Calculated properties

| Compound | Space group | Method | Computed energy gap [eV] |
|---|---|---|---|
| AsIn2PSr | #11 | G0W0 with spin-orbit coupling | 0.92 |
| Li2O4Te | #91 | HSE06 hybrid DFT | 4.43 |